Q: What does LDA+U give for Sr3VMnO8 (space group R3m) (+3% biaxial strain in the (0001) plane, other dimensions held)?
A: The magnetic moment is 0.15 μ_B/atom.

Task: estimate the WC result for W2RhCoAl4 (space group R-3m) (pressure: 12 GPa).
Answer: magnetic moment 0.32 μ_B/atom